Q: What does Slack's formula on r²SCAN's elastic constants give for BBe2O6V (space group C2, No. 5)?
A: The lattice thermal conductivity at 300 K by Slack's formula is 19.0 W/(m K).

Task: estimate the Slack's formula on r²SCAN's elastic constants result for Sc2InS4 (space group C2/m).
Answer: lattice thermal conductivity at 300 K by Slack's formula 6.1 W/(m K)